Computed values

NaEuHgSb (F-43m, cubic) / r2SCAN+rVV10 / effective density of valence states at 300 K: 1.6e+20 per cm³ / distance to the next valence band of its spin: 0.26 eV / distance to the valence top of the other spin: 0.62 eV
BaNpS3 (Pnma, orthorhombic) / r2SCAN+rVV10 / effective density of valence states at 300 K: 7.3e+19 per cm³ / distance to the next valence band of its spin: 0.00 eV / distance to the valence top of the other spin: 0.83 eV
Ac6PuO12 (R-3) / r²SCAN / effective density of valence states at 300 K: 5.2e+20 per cm³ / distance to the next valence band of its spin: 0.58 eV / distance to the valence top of the other spin: 0.67 eV
Cs3Ho3NpS8 (R-3m, rhombohedral) / r2SCAN+rVV10 / effective density of valence states at 300 K: 4.6e+19 per cm³ / distance to the next valence band of its spin: 0.05 eV / distance to the valence top of the other spin: 0.60 eV
Li2HgPuCl8 (P2/m, monoclinic) / r2SCAN+rVV10 / effective density of valence states at 300 K: 1.7e+20 per cm³ / distance to the next valence band of its spin: 0.16 eV / distance to the valence top of the other spin: 0.22 eV
Eu2Hf2O7 pyrochlore / r²SCAN / effective density of valence states at 300 K: 2.6e+20 per cm³ / distance to the next valence band of its spin: 0.00 eV / distance to the valence top of the other spin: 0.41 eV
K2Np2HfSe6 (C2/m, monoclinic) / r2SCAN+rVV10 / effective density of valence states at 300 K: 2.2e+19 per cm³ / distance to the next valence band of its spin: 0.00 eV / distance to the valence top of the other spin: 1.58 eV
Y3CrSe6 (Pnnm, orthorhombic) / r²SCAN / effective density of valence states at 300 K: 8e+18 per cm³ / distance to the next valence band of its spin: 0.00 eV / distance to the valence top of the other spin: 0.04 eV
CoMn2TiO6 (R3) / r2SCAN+U / effective density of valence states at 300 K: 1.9e+20 per cm³ / distance to the next valence band of its spin: 0.33 eV / distance to the valence top of the other spin: 1.34 eV
TlReF6 (R-3m, rhombohedral) / r²SCAN / effective density of valence states at 300 K: 1e+21 per cm³ / distance to the next valence band of its spin: 0.01 eV / distance to the valence top of the other spin: 2.73 eV
RbEuCr2O8 (C2/m, monoclinic) / r²SCAN / effective density of valence states at 300 K: 4.4e+20 per cm³ / distance to the next valence band of its spin: 0.01 eV / distance to the valence top of the other spin: 0.42 eV
Fr2VBr6 (I4/mmm, tetragonal) / r2SCAN+U+rVV10 / effective density of valence states at 300 K: 2.2e+20 per cm³ / distance to the next valence band of its spin: 0.00 eV / distance to the valence top of the other spin: 0.01 eV
Na2TlMoF6 (P21/c, monoclinic) / r2SCAN+U / effective density of valence states at 300 K: 2.5e+20 per cm³ / distance to the next valence band of its spin: 0.00 eV / distance to the valence top of the other spin: 1.91 eV
Cs2RbTiCl6 (C2/m, monoclinic) / r2SCAN+U+rVV10 / effective density of valence states at 300 K: 3.5e+20 per cm³ / distance to the next valence band of its spin: 1.77 eV / distance to the valence top of the other spin: 1.85 eV
V(PO4)F (P-1, triclinic) / r2SCAN+U / effective density of valence states at 300 K: 5.8e+20 per cm³ / distance to the next valence band of its spin: 0.02 eV / distance to the valence top of the other spin: 0.85 eV
LiBaPuS3 (P21/m, monoclinic) / r2SCAN+rVV10 / effective density of valence states at 300 K: 2.3e+19 per cm³ / distance to the next valence band of its spin: 0.23 eV / distance to the valence top of the other spin: 1.64 eV
CsTiGeI6 (C2, monoclinic) / r2SCAN+U+rVV10 / effective density of valence states at 300 K: 5.4e+19 per cm³ / distance to the next valence band of its spin: 0.56 eV / distance to the valence top of the other spin: 0.34 eV
CsTl2U3S8 (Cm, monoclinic) / r2SCAN+rVV10 / effective density of valence states at 300 K: 5.1e+20 per cm³ / distance to the next valence band of its spin: 0.02 eV / distance to the valence top of the other spin: 1.03 eV
V4O7 (P-1) / r2SCAN+U / effective density of valence states at 300 K: 7.1e+19 per cm³ / distance to the next valence band of its spin: 0.15 eV / distance to the valence top of the other spin: 2.29 eV
Ti3VO8 (C222, orthorhombic) / r2SCAN+U / effective density of valence states at 300 K: 3.9e+20 per cm³ / distance to the next valence band of its spin: 1.58 eV / distance to the valence top of the other spin: 1.34 eV
K2TlUCl8 (P2/m, monoclinic) / r2SCAN+U / effective density of valence states at 300 K: 1.4e+20 per cm³ / distance to the next valence band of its spin: 0.61 eV / distance to the valence top of the other spin: 0.01 eV
Ca2Co3O8 (P-1, triclinic) / r2SCAN+U / effective density of valence states at 300 K: 1.1e+20 per cm³ / distance to the next valence band of its spin: 0.10 eV / distance to the valence top of the other spin: 0.14 eV
GdMo2SbO9 (C2/c) / r²SCAN / effective density of valence states at 300 K: 6.4e+20 per cm³ / distance to the next valence band of its spin: 0.00 eV / distance to the valence top of the other spin: 0.00 eV
PuAmO3 (Pnma) / r²SCAN / effective density of valence states at 300 K: 8.9e+20 per cm³ / distance to the next valence band of its spin: 0.00 eV